Relaxed structures from a DFT study of CH3OH adsorbed on Ir(211) precovered with 1.6 acac per nm²

They can include metastable forms and reference structures, such as a clean host or a free molecule. Learned potentials proposed many of the starting structures, and made any amorphous part.

A slab (C16H25Ir120O7), relaxed in rev-vdW-DF2 with the first 60 atoms held:
168
Lattice="13.643 0 0 -2.7286 13.3674 0 0 0 27.5" pbc="T T F"
Ir 6.822 0 6
Ir -0.273 1.337 6
Ir 6.276 2.674 6
Ir -0.819 4.01 6
Ir 5.73 5.347 6
Ir -1.364 6.684 6
Ir 5.184 8.02 6
Ir -1.91 9.357 6
Ir 4.639 10.694 6
Ir -2.456 12.031 6
Ir 2.183 0.446 6.788
Ir 8.732 1.782 6.788
Ir 1.637 3.119 6.788
Ir 8.186 4.456 6.788
Ir 1.091 5.792 6.788
Ir 7.64 7.129 6.788
Ir 0.546 8.466 6.788
Ir 7.094 9.803 6.788
Ir 0 11.139 6.788
Ir 6.549 12.476 6.788
Ir 11.187 0.891 7.575
Ir 4.093 2.228 7.575
Ir 10.642 3.565 7.575
Ir 3.547 4.901 7.575
Ir 10.096 6.238 7.575
Ir 3.002 7.575 7.575
Ir 9.55 8.912 7.575
Ir 2.456 10.248 7.575
Ir 9.004 11.585 7.575
Ir 1.91 12.922 7.575
Ir 0 0 8.363
Ir 6.549 1.337 8.363
Ir -0.546 2.674 8.363
Ir 6.003 4.01 8.363
Ir -1.091 5.347 8.363
Ir 5.457 6.684 8.363
Ir -1.637 8.02 8.363
Ir 4.912 9.357 8.363
Ir -2.183 10.694 8.363
Ir 4.366 12.031 8.363
Ir 9.004 0.446 9.151
Ir 1.91 1.782 9.151
Ir 8.459 3.119 9.151
Ir 1.364 4.456 9.151
Ir 7.913 5.792 9.151
Ir 0.819 7.129 9.151
Ir 7.367 8.466 9.151
Ir 0.273 9.803 9.151
Ir 6.822 11.139 9.151
Ir -0.273 12.476 9.151
Ir 4.366 0.891 9.938
Ir 10.914 2.228 9.938
Ir 3.82 3.565 9.938
Ir 10.369 4.901 9.938
Ir 3.274 6.238 9.938
Ir 9.823 7.575 9.938
Ir 2.729 8.912 9.938
Ir 9.277 10.248 9.938
Ir 2.183 11.585 9.938
Ir 8.732 12.922 9.938
Ir 13.348 1.339 10.714
Ir 6.25 2.672 10.713
Ir 12.79 4.009 10.723
Ir 5.701 5.34 10.718
Ir 12.246 6.678 10.721
Ir 5.156 8.014 10.715
Ir 11.705 9.348 10.718
Ir 4.611 10.688 10.716
Ir 11.164 12.026 10.709
Ir 4.055 13.356 10.718
Ir 1.061 5.787 11.448
Ir 7.068 9.793 11.45
Ir 6.517 12.467 11.449
Ir 2.167 0.444 11.453
Ir 8.695 1.771 11.458
Ir 1.603 3.119 11.467
Ir 8.168 4.45 11.455
Ir 7.608 7.127 11.464
Ir 0.516 8.462 11.457
Ir -0.021 11.137 11.453
Ir 11.195 0.889 12.256
Ir 4.104 2.235 12.277
Ir 10.659 3.536 12.298
Ir 3.553 4.905 12.33
Ir 10.095 6.265 12.3
Ir 3.002 7.569 12.266
Ir 9.548 8.938 12.329
Ir 2.463 10.251 12.3
Ir 9.003 11.569 12.274
Ir 1.917 12.918 12.351
Ir 0.02 0.01 13.095
Ir 6.539 1.336 13.086
Ir 13.091 2.68 13.146
Ir 6.028 4.003 13.111
Ir 12.543 5.347 13.145
Ir 5.464 6.675 13.12
Ir -1.627 8.028 13.149
Ir 4.921 9.35 13.117
Ir -2.182 10.703 13.104
Ir 4.38 12.028 13.145
Ir 1.89 1.771 13.747
Ir 8.958 0.444 13.756
Ir 8.469 3.106 13.786
Ir 1.337 4.477 13.783
Ir 7.891 5.781 13.781
Ir 0.771 7.106 13.761
Ir 7.336 8.457 13.782
Ir 0.211 9.821 13.764
Ir 6.777 11.121 13.756
Ir -0.282 12.478 13.774
Ir 10.272 4.882 14.513
Ir 2.639 8.884 14.537
Ir 8.662 12.921 14.489
Ir 10.825 2.199 14.62
Ir 3.756 3.564 14.58
Ir 3.175 6.239 14.573
Ir 9.758 7.53 14.558
Ir 9.24 10.288 14.564
Ir 2.123 11.546 14.562
Ir 4.269 0.866 14.651
O 5.874 1.385 16.019
H 5.593 8.763 16.291
O 3.233 1.347 16.392
O 3.643 6.938 16.416
C 3.504 8.296 16.406
H -1.644 11.619 16.381
C 9.546 12.778 16.412
H 13.164 0.05 16.455
C 10.991 0.1 16.534
O 11.029 1.478 16.516
C 4.622 3.353 16.532
H 7.637 3.562 16.496
C 9.858 11.325 16.488
C 5.811 2.526 16.566
C 3.309 2.68 16.554
C 2.123 8.818 16.587
O 2.05 11.229 16.629
O 9.605 7.816 16.717
H 11.502 9.932 16.699
O 8.91 10.39 16.654
H 9.342 8.786 16.825
H 4.58 10.13 16.828
H 6.134 13.303 16.786
H 1.218 3.011 16.901
H 1.412 8.037 16.89
C 4.717 9.041 16.897
C 11.268 10.986 16.908
H 4.69 4.318 17.041
H 7.667 7.057 17.036
H 7.04 11.796 17.142
C 1.852 10.118 17.201
C 7.056 12.891 17.224
C 7.043 3.01 17.257
C 2.183 3.272 17.359
H 2.27 4.365 17.417
H 9.042 5.95 17.364
C 8.683 6.983 17.455
H 7.659 2.167 17.594
H 4.913 8.76 17.948
H -2.275 11.176 17.993
H 6.817 3.696 18.083
H 7.091 13.173 18.292
H 2.208 2.849 18.378
H 8.694 7.298 18.509
H 0.239 9.73 18.532
C 1.257 10.152 18.576
H 1.2 11.183 18.944
H 1.833 9.523 19.271

A slab (C16H25Ir120O7), relaxed in rev-vdW-DF2 with the first 60 atoms held:
168
Lattice="13.643 0 0 -2.7286 13.3674 0 0 0 27.5" pbc="T T F"
Ir 6.822 0 6
Ir -0.273 1.337 6
Ir 6.276 2.674 6
Ir -0.819 4.01 6
Ir 5.73 5.347 6
Ir -1.364 6.684 6
Ir 5.184 8.02 6
Ir -1.91 9.357 6
Ir 4.639 10.694 6
Ir -2.456 12.031 6
Ir 2.183 0.446 6.788
Ir 8.732 1.782 6.788
Ir 1.637 3.119 6.788
Ir 8.186 4.456 6.788
Ir 1.091 5.792 6.788
Ir 7.64 7.129 6.788
Ir 0.546 8.466 6.788
Ir 7.094 9.803 6.788
Ir 0 11.139 6.788
Ir 6.549 12.476 6.788
Ir 11.187 0.891 7.575
Ir 4.093 2.228 7.575
Ir 10.642 3.565 7.575
Ir 3.547 4.901 7.575
Ir 10.096 6.238 7.575
Ir 3.002 7.575 7.575
Ir 9.55 8.912 7.575
Ir 2.456 10.248 7.575
Ir 9.004 11.585 7.575
Ir 1.91 12.922 7.575
Ir 0 0 8.363
Ir 6.549 1.337 8.363
Ir -0.546 2.674 8.363
Ir 6.003 4.01 8.363
Ir -1.091 5.347 8.363
Ir 5.457 6.684 8.363
Ir -1.637 8.02 8.363
Ir 4.912 9.357 8.363
Ir -2.183 10.694 8.363
Ir 4.366 12.031 8.363
Ir 9.004 0.446 9.151
Ir 1.91 1.782 9.151
Ir 8.459 3.119 9.151
Ir 1.364 4.456 9.151
Ir 7.913 5.792 9.151
Ir 0.819 7.129 9.151
Ir 7.367 8.466 9.151
Ir 0.273 9.803 9.151
Ir 6.822 11.139 9.151
Ir -0.273 12.476 9.151
Ir 4.366 0.891 9.938
Ir 10.914 2.228 9.938
Ir 3.82 3.565 9.938
Ir 10.369 4.901 9.938
Ir 3.274 6.238 9.938
Ir 9.823 7.575 9.938
Ir 2.729 8.912 9.938
Ir 9.277 10.248 9.938
Ir 2.183 11.585 9.938
Ir 8.732 12.922 9.938
Ir 13.348 1.337 10.715
Ir 6.246 2.672 10.72
Ir 12.793 4.008 10.72
Ir 5.704 5.338 10.723
Ir 12.247 6.676 10.719
Ir 5.157 8.011 10.713
Ir 11.707 9.348 10.717
Ir 4.614 10.691 10.709
Ir 11.167 12.027 10.707
Ir 4.059 13.36 10.716
Ir 0.52 8.455 11.446
Ir -0.018 11.138 11.45
Ir 2.16 0.454 11.476
Ir 8.692 1.774 11.463
Ir 1.606 3.108 11.491
Ir 8.163 4.449 11.458
Ir 1.065 5.78 11.452
Ir 7.612 7.127 11.462
Ir 7.071 9.793 11.453
Ir 6.513 12.468 11.454
Ir 11.191 0.892 12.259
Ir 4.088 2.234 12.293
Ir 10.655 3.538 12.302
Ir 3.554 4.915 12.346
Ir 10.094 6.266 12.298
Ir 3 7.562 12.294
Ir 9.557 8.939 12.33
Ir 2.465 10.246 12.264
Ir 9.004 11.57 12.271
Ir 1.926 12.913 12.322
Ir 6.542 1.341 13.121
Ir 13.084 2.676 13.124
Ir 6.027 4.01 13.134
Ir 12.538 5.355 13.148
Ir 5.471 6.678 13.117
Ir -1.625 8.028 13.141
Ir 4.935 9.36 13.101
Ir -2.164 10.71 13.115
Ir 4.363 12.028 13.139
Ir -2.716 13.364 13.082
Ir 0.229 9.797 13.746
Ir 8.954 0.443 13.761
Ir 1.886 1.767 13.831
Ir 8.466 3.104 13.792
Ir 1.304 4.489 13.772
Ir 7.896 5.787 13.782
Ir 0.773 7.114 13.765
Ir 7.341 8.461 13.781
Ir 6.782 11.126 13.76
Ir -0.264 12.459 13.77
Ir 10.271 4.883 14.516
Ir 2.677 8.923 14.51
Ir 8.66 12.921 14.491
Ir 4.335 0.877 14.551
Ir 10.828 2.202 14.622
Ir 3.734 3.554 14.592
Ir 3.237 6.26 14.579
Ir 9.765 7.53 14.558
Ir 9.249 10.292 14.563
Ir 2.103 11.539 14.591
O 1.311 1.769 15.913
H 5.983 8.021 16.313
H 13.207 0.042 16.406
H -1.619 11.597 16.368
C 9.58 12.779 16.396
C 11.039 0.121 16.542
O 4.336 1.277 16.505
O 11.102 1.499 16.514
H 5.636 6.283 16.533
C 3.884 7.546 16.548
C 3.501 8.959 16.469
H 4.341 9.661 16.519
O 2.127 10.919 16.515
C 9.88 11.325 16.486
C 4.301 2.626 16.55
H 6.418 2.98 16.618
C 3.013 3.338 16.595
C 2.174 9.55 16.55
C 1.737 2.632 16.723
O 3.036 6.547 16.662
O 9.783 7.862 16.705
H 11.507 9.922 16.714
O 8.928 10.394 16.654
C 5.341 7.294 16.838
H 9.416 8.793 16.845
H 0.065 9.23 16.763
H 8.916 0.009 16.852
C 11.286 10.98 16.905
C 5.517 3.242 17.192
H 3.049 4.281 17.152
H 1.071 7.805 17.177
C 1.003 8.899 17.231
H 7.064 11.843 17.169
H 5.43 4.333 17.252
H 8.088 6.78 17.317
C 7.109 12.935 17.259
H 9.674 5.958 17.462
C 9.146 6.912 17.584
H 0.601 4.05 17.807
H -0.069 2.387 17.858
C 0.855 2.978 17.883
H 5.5 7.414 17.927
H -2.247 11.182 17.987
H 5.626 2.829 18.21
H 0.993 9.215 18.289
H 7.179 13.207 18.327
H 9.244 7.27 18.62
H 1.389 2.841 18.835

A slab (C16H25Ir120O7), relaxed in rev-vdW-DF2 with the first 60 atoms held:
168
Lattice="13.643 0 0 -2.7286 13.3674 0 0 0 27.5" pbc="T T F"
Ir 6.822 0 6
Ir -0.273 1.337 6
Ir 6.276 2.674 6
Ir -0.819 4.01 6
Ir 5.73 5.347 6
Ir -1.364 6.684 6
Ir 5.184 8.02 6
Ir -1.91 9.357 6
Ir 4.639 10.694 6
Ir -2.456 12.031 6
Ir 2.183 0.446 6.788
Ir 8.732 1.782 6.788
Ir 1.637 3.119 6.788
Ir 8.186 4.456 6.788
Ir 1.091 5.792 6.788
Ir 7.64 7.129 6.788
Ir 0.546 8.466 6.788
Ir 7.094 9.803 6.788
Ir 0 11.139 6.788
Ir 6.549 12.476 6.788
Ir 11.187 0.891 7.575
Ir 4.093 2.228 7.575
Ir 10.642 3.565 7.575
Ir 3.547 4.901 7.575
Ir 10.096 6.238 7.575
Ir 3.002 7.575 7.575
Ir 9.55 8.912 7.575
Ir 2.456 10.248 7.575
Ir 9.004 11.585 7.575
Ir 1.91 12.922 7.575
Ir 0 0 8.363
Ir 6.549 1.337 8.363
Ir -0.546 2.674 8.363
Ir 6.003 4.01 8.363
Ir -1.091 5.347 8.363
Ir 5.457 6.684 8.363
Ir -1.637 8.02 8.363
Ir 4.912 9.357 8.363
Ir -2.183 10.694 8.363
Ir 4.366 12.031 8.363
Ir 9.004 0.446 9.151
Ir 1.91 1.782 9.151
Ir 8.459 3.119 9.151
Ir 1.364 4.456 9.151
Ir 7.913 5.792 9.151
Ir 0.819 7.129 9.151
Ir 7.367 8.466 9.151
Ir 0.273 9.803 9.151
Ir 6.822 11.139 9.151
Ir -0.273 12.476 9.151
Ir 4.366 0.891 9.938
Ir 10.914 2.228 9.938
Ir 3.82 3.565 9.938
Ir 10.369 4.901 9.938
Ir 3.274 6.238 9.938
Ir 9.823 7.575 9.938
Ir 2.729 8.912 9.938
Ir 9.277 10.248 9.938
Ir 2.183 11.585 9.938
Ir 8.732 12.922 9.938
Ir 13.346 1.332 10.709
Ir 6.239 2.662 10.718
Ir 12.802 4.012 10.713
Ir 5.704 5.346 10.713
Ir 12.244 6.683 10.723
Ir 5.155 8.014 10.718
Ir 11.7 9.352 10.721
Ir 4.611 10.687 10.715
Ir 11.16 12.021 10.717
Ir 4.065 13.362 10.716
Ir 8.7 1.773 11.449
Ir 0.515 8.461 11.448
Ir 2.162 0.443 11.454
Ir 1.622 3.117 11.453
Ir 8.15 4.445 11.459
Ir 1.057 5.793 11.467
Ir 7.622 7.124 11.455
Ir 7.062 9.801 11.465
Ir -0.03 11.136 11.457
Ir 6.522 12.466 11.451
Ir 11.185 0.876 12.276
Ir 10.65 3.562 12.257
Ir 3.559 4.909 12.277
Ir 10.114 6.209 12.298
Ir 3.007 7.579 12.33
Ir 9.548 8.938 12.297
Ir 2.456 10.243 12.266
Ir 9.002 11.612 12.33
Ir 1.917 12.924 12.3
Ir 4.101 2.224 12.35
Ir 0.002 0.009 13.102
Ir 6.565 1.334 13.145
Ir -0.525 2.684 13.094
Ir 5.994 4.009 13.084
Ir 12.545 5.353 13.145
Ir 5.483 6.676 13.112
Ir 11.998 8.02 13.146
Ir 4.918 9.349 13.12
Ir 4.375 12.024 13.118
Ir -2.175 10.7 13.152
Ir 1.344 4.444 13.747
Ir 8.963 0.426 13.758
Ir 1.902 1.785 13.774
Ir 8.413 3.116 13.755
Ir 7.923 5.78 13.784
Ir 0.791 7.15 13.782
Ir 7.345 8.457 13.781
Ir 0.224 9.78 13.762
Ir 6.789 11.132 13.784
Ir -0.334 12.494 13.765
Ir 10.848 2.229 14.491
Ir 9.725 7.555 14.511
Ir 2.095 11.558 14.539
Ir 4.307 0.853 14.561
Ir 10.277 4.873 14.619
Ir 3.21 6.237 14.579
Ir 2.626 8.912 14.573
Ir 9.213 10.2 14.553
Ir 8.704 12.962 14.566
Ir 3.725 3.54 14.652
O 5.34 4.068 16.012
H 5.062 11.385 16.305
H 0.567 1.091 16.354
C 11.734 2.118 16.413
O 2.699 4.02 16.398
O 3.083 9.601 16.419
C 2.962 10.96 16.407
C 12.086 0.677 16.477
C 10.436 2.779 16.535
H 12.606 2.781 16.453
O 10.45 4.157 16.52
C 4.081 6.031 16.527
O 4.252 0.542 16.63
C 5.274 5.207 16.56
C 2.772 5.353 16.558
H 6.971 6.451 16.603
C 1.587 11.499 16.59
H -2.56 12.737 16.564
O 9.127 10.479 16.709
O 8.454 13.074 16.669
C 13.521 0.389 16.85
H 8.311 2.563 16.79
H 4.067 12.781 16.807
H 0.679 5.68 16.906
H 0.872 10.725 16.899
H 8.944 11.461 16.854
C 4.185 11.692 16.894
H 4.149 6.998 17.034
H 11.201 10.474 17.085
H 9.255 1.082 17.151
C 9.244 2.177 17.228
C 1.335 12.801 17.208
C 6.494 5.702 17.266
H 7.212 4.889 17.425
C 1.644 5.944 17.363
H 1.73 7.037 17.419
H 10.314 8.948 17.379
C 10.267 10.04 17.477
H -0.012 0.514 17.944
H 4.369 11.424 17.951
H 6.243 6.205 18.21
H 9.272 2.464 18.295
H 1.671 5.522 18.382
H 10.118 10.322 18.529
H -0.253 12.438 18.58
C 0.775 12.842 18.598
H 3.473 0.505 18.969
H 1.357 12.202 19.277

A slab (C16H25Ir120O7), relaxed in rev-vdW-DF2 with the first 60 atoms held:
168
Lattice="13.643 0 0 -2.7286 13.3674 0 0 0 27.5" pbc="T T F"
Ir 6.822 0 6
Ir -0.273 1.337 6
Ir 6.276 2.674 6
Ir -0.819 4.01 6
Ir 5.73 5.347 6
Ir -1.364 6.684 6
Ir 5.184 8.02 6
Ir -1.91 9.357 6
Ir 4.639 10.694 6
Ir -2.456 12.031 6
Ir 2.183 0.446 6.788
Ir 8.732 1.782 6.788
Ir 1.637 3.119 6.788
Ir 8.186 4.456 6.788
Ir 1.091 5.792 6.788
Ir 7.64 7.129 6.788
Ir 0.546 8.466 6.788
Ir 7.094 9.803 6.788
Ir 0 11.139 6.788
Ir 6.549 12.476 6.788
Ir 11.187 0.891 7.575
Ir 4.093 2.228 7.575
Ir 10.642 3.565 7.575
Ir 3.547 4.901 7.575
Ir 10.096 6.238 7.575
Ir 3.002 7.575 7.575
Ir 9.55 8.912 7.575
Ir 2.456 10.248 7.575
Ir 9.004 11.585 7.575
Ir 1.91 12.922 7.575
Ir 0 0 8.363
Ir 6.549 1.337 8.363
Ir -0.546 2.674 8.363
Ir 6.003 4.01 8.363
Ir -1.091 5.347 8.363
Ir 5.457 6.684 8.363
Ir -1.637 8.02 8.363
Ir 4.912 9.357 8.363
Ir -2.183 10.694 8.363
Ir 4.366 12.031 8.363
Ir 9.004 0.446 9.151
Ir 1.91 1.782 9.151
Ir 8.459 3.119 9.151
Ir 1.364 4.456 9.151
Ir 7.913 5.792 9.151
Ir 0.819 7.129 9.151
Ir 7.367 8.466 9.151
Ir 0.273 9.803 9.151
Ir 6.822 11.139 9.151
Ir -0.273 12.476 9.151
Ir 4.366 0.891 9.938
Ir 10.914 2.228 9.938
Ir 3.82 3.565 9.938
Ir 10.369 4.901 9.938
Ir 3.274 6.238 9.938
Ir 9.823 7.575 9.938
Ir 2.729 8.912 9.938
Ir 9.277 10.248 9.938
Ir 2.183 11.585 9.938
Ir 8.732 12.922 9.938
Ir 13.343 1.341 10.717
Ir 6.249 2.672 10.714
Ir 12.791 4.011 10.725
Ir 5.707 5.348 10.718
Ir 12.251 6.679 10.717
Ir 5.152 8.009 10.717
Ir 11.708 9.352 10.719
Ir 4.607 10.692 10.72
Ir 11.165 12.026 10.71
Ir 4.062 13.36 10.719
Ir 2.159 0.441 11.441
Ir 8.693 1.776 11.46
Ir 1.607 3.12 11.451
Ir 8.166 4.451 11.454
Ir 1.067 5.79 11.454
Ir 7.61 7.126 11.462
Ir 0.514 8.471 11.489
Ir 7.053 9.795 11.452
Ir -0.025 11.131 11.485
Ir 6.523 12.475 11.45
Ir 11.195 0.887 12.298
Ir 4.097 2.223 12.266
Ir 10.651 3.535 12.304
Ir 3.558 4.902 12.296
Ir 10.099 6.262 12.3
Ir 3.014 7.558 12.323
Ir 9.557 8.93 12.306
Ir 2.456 10.24 12.285
Ir 9.005 11.585 12.252
Ir 1.92 12.926 12.324
Ir 13.64 0.003 13.111
Ir 6.54 1.336 13.115
Ir -0.537 2.678 13.146
Ir 6.019 4.013 13.116
Ir 12.546 5.359 13.15
Ir 5.478 6.687 13.141
Ir -1.632 8.019 13.115
Ir 4.919 9.345 13.12
Ir -2.176 10.705 13.108
Ir 4.383 12.031 13.13
Ir 8.948 0.457 13.767
Ir 1.861 1.767 13.755
Ir 8.441 3.117 13.785
Ir 1.304 4.468 13.764
Ir 7.891 5.779 13.778
Ir 0.815 7.12 13.782
Ir 7.365 8.475 13.783
Ir 0.248 9.796 13.839
Ir 6.778 11.123 13.755
Ir -0.306 12.53 13.768
Ir 3.737 3.542 14.538
Ir 10.266 4.885 14.509
Ir 9.771 7.541 14.549
Ir 9.191 10.263 14.538
Ir 8.641 12.891 14.544
Ir 4.268 0.908 14.569
Ir 10.851 2.222 14.562
Ir 3.223 6.204 14.553
Ir 2.693 8.89 14.555
Ir 2.11 11.582 14.576
O -0.251 9.78 15.944
H 6.683 3.349 16.322
H -2.083 12.682 16.324
O 4.695 1.577 16.434
C 4.581 2.938 16.414
O 9.571 10.889 16.444
C 9.46 12.262 16.416
O 2.932 9.421 16.473
C 2.799 10.771 16.485
H 4.885 11.243 16.508
O 10.776 1.861 16.642
C 3.21 3.49 16.584
O 3.166 5.902 16.627
C 1.45 11.375 16.578
C 8.09 12.812 16.585
O 9.774 7.95 16.744
H 13.296 0.706 16.83
H 5.696 4.752 16.817
H 9.852 8.931 16.808
C 0.267 10.533 16.8
H 2.482 2.723 16.883
C 5.806 3.662 16.908
H 7.361 12.041 16.871
C 10.682 12.984 16.917
H 7.687 8.035 17.022
H 3.83 12.592 17.039
C 3.978 11.503 17.077
C 10.539 0.746 17.19
C 2.959 4.794 17.198
H 1.434 12.306 17.158
H 8.492 6.462 17.332
C 8.575 7.548 17.455
H 5.981 3.395 17.967
H 10.857 12.717 17.976
H -1.332 10.05 18.15
H 4.119 11.18 18.125
C -0.352 10.542 18.167
H 8.784 0.527 18.366
C 9.849 0.776 18.523
H 1.294 4.559 18.497
H 8.688 7.809 18.517
H -0.445 11.572 18.541
C 2.36 4.837 18.572
H 0.32 10.004 18.858
H 9.909 1.778 18.963
H 2.427 5.85 18.985
H 10.261 0.022 19.209
H 2.84 4.109 19.242

A slab (C15H21Ir120O6), relaxed in rev-vdW-DF2 with the first 60 atoms held:
162
Lattice="13.643 0 0 -2.7286 13.3674 0 0 0 27.5" pbc="T T F"
Ir 6.822 0 6
Ir -0.273 1.337 6
Ir 6.276 2.674 6
Ir -0.819 4.01 6
Ir 5.73 5.347 6
Ir -1.364 6.684 6
Ir 5.184 8.02 6
Ir -1.91 9.357 6
Ir 4.639 10.694 6
Ir -2.456 12.031 6
Ir 2.183 0.446 6.788
Ir 8.732 1.782 6.788
Ir 1.637 3.119 6.788
Ir 8.186 4.456 6.788
Ir 1.091 5.792 6.788
Ir 7.64 7.129 6.788
Ir 0.546 8.466 6.788
Ir 7.094 9.803 6.788
Ir 0 11.139 6.788
Ir 6.549 12.476 6.788
Ir 11.187 0.891 7.575
Ir 4.093 2.228 7.575
Ir 10.642 3.565 7.575
Ir 3.547 4.901 7.575
Ir 10.096 6.238 7.575
Ir 3.002 7.575 7.575
Ir 9.55 8.912 7.575
Ir 2.456 10.248 7.575
Ir 9.004 11.585 7.575
Ir 1.91 12.922 7.575
Ir 0 0 8.363
Ir 6.549 1.337 8.363
Ir -0.546 2.674 8.363
Ir 6.003 4.01 8.363
Ir -1.091 5.347 8.363
Ir 5.457 6.684 8.363
Ir -1.637 8.02 8.363
Ir 4.912 9.357 8.363
Ir -2.183 10.694 8.363
Ir 4.366 12.031 8.363
Ir 9.004 0.446 9.151
Ir 1.91 1.782 9.151
Ir 8.459 3.119 9.151
Ir 1.364 4.456 9.151
Ir 7.913 5.792 9.151
Ir 0.819 7.129 9.151
Ir 7.367 8.466 9.151
Ir 0.273 9.803 9.151
Ir 6.822 11.139 9.151
Ir -0.273 12.476 9.151
Ir 4.366 0.891 9.938
Ir 10.914 2.228 9.938
Ir 3.82 3.565 9.938
Ir 10.369 4.901 9.938
Ir 3.274 6.238 9.938
Ir 9.823 7.575 9.938
Ir 2.729 8.912 9.938
Ir 9.277 10.248 9.938
Ir 2.183 11.585 9.938
Ir 8.732 12.922 9.938
Ir 13.348 1.336 10.714
Ir 6.245 2.671 10.72
Ir 12.794 4.007 10.719
Ir 5.702 5.337 10.722
Ir 12.249 6.68 10.716
Ir 5.157 8.012 10.713
Ir 11.707 9.347 10.719
Ir 4.614 10.692 10.71
Ir 11.167 12.027 10.708
Ir 4.059 13.359 10.717
Ir 0.521 8.456 11.445
Ir 2.161 0.454 11.477
Ir 8.692 1.773 11.463
Ir 1.606 3.108 11.49
Ir 8.159 4.447 11.455
Ir 1.064 5.781 11.452
Ir 7.608 7.126 11.46
Ir 7.07 9.795 11.455
Ir -0.02 11.138 11.453
Ir 6.515 12.467 11.457
Ir 11.191 0.889 12.261
Ir 4.086 2.232 12.292
Ir 10.657 3.532 12.299
Ir 3.553 4.915 12.343
Ir 10.099 6.243 12.266
Ir 3 7.564 12.294
Ir 9.554 8.953 12.314
Ir 2.464 10.246 12.265
Ir 9.006 11.579 12.285
Ir 1.926 12.912 12.323
Ir 6.543 1.341 13.121
Ir 13.086 2.676 13.123
Ir 6.021 4.007 13.13
Ir 12.536 5.354 13.142
Ir 5.47 6.68 13.114
Ir 4.931 9.361 13.099
Ir -2.172 10.709 13.12
Ir 4.367 12.027 13.143
Ir -2.714 13.364 13.085
Ir -1.634 8.028 13.153
Ir 0.226 9.793 13.748
Ir 8.956 0.443 13.761
Ir 1.886 1.768 13.833
Ir 8.466 3.113 13.789
Ir 1.305 4.491 13.771
Ir 7.89 5.785 13.78
Ir 0.769 7.115 13.765
Ir 7.35 8.458 13.782
Ir 6.789 11.122 13.765
Ir -0.264 12.46 13.773
Ir 10.267 4.909 14.511
Ir 9.732 7.52 14.505
Ir 2.679 8.923 14.515
Ir 8.67 12.931 14.503
Ir 4.336 0.878 14.552
Ir 10.828 2.21 14.612
Ir 3.733 3.556 14.589
Ir 3.234 6.259 14.574
Ir 9.246 10.253 14.582
Ir 2.102 11.538 14.59
O 1.312 1.776 15.915
H 13.178 0.146 16.449
H 6.008 8.075 16.35
H -1.645 11.649 16.383
C 9.56 12.871 16.428
C 11.004 0.183 16.548
O 4.343 1.283 16.504
O 11.046 1.559 16.511
H 5.676 6.329 16.525
C 3.508 8.977 16.476
H 4.34 9.689 16.523
O 2.119 10.923 16.512
C 4.306 2.633 16.55
H 6.423 2.986 16.615
C 3.018 3.342 16.594
C 3.909 7.572 16.567
C 2.175 9.554 16.553
O 8.913 10.504 16.634
C 9.847 11.426 16.552
C 1.743 2.635 16.726
O 3.074 6.564 16.659
H 8.88 0.032 16.838
C 5.368 7.33 16.848
H 0.068 9.228 16.771
H 11.432 9.995 16.796
C 11.255 11.066 16.951
C 5.522 3.253 17.186
H 3.055 4.286 17.15
H 5.438 4.345 17.236
H 1.079 7.805 17.181
C 1.008 8.899 17.236
H 7.059 11.89 17.189
C 7.078 12.984 17.26
H 0.627 4.051 17.837
H -0.059 2.395 17.87
C 0.871 2.975 17.894
H 5.525 7.423 17.939
H -2.256 11.303 18.023
H 5.632 2.85 18.208
H 0.999 9.213 18.295
H 7.132 13.278 18.323
H 1.41 2.82 18.841
